{"compound": "La6IrPt5", "space_group": "C2/m", "method": "r2SCAN", "spectral reflectance R(λ) at 450 nm [%]": 40, "spectral reflectance R(λ) at 550 nm [%]": 57, "spectral reflectance R(λ) at 633 nm [%]": 65, "spectral reflectance R(λ) at 650 nm [%]": 63}
{"compound": "Ga3PdHf4", "space_group": "Pmm2", "method": "r2SCAN", "spectral reflectance R(λ) at 450 nm [%]": 41, "spectral reflectance R(λ) at 550 nm [%]": 47, "spectral reflectance R(λ) at 633 nm [%]": 53, "spectral reflectance R(λ) at 650 nm [%]": 52}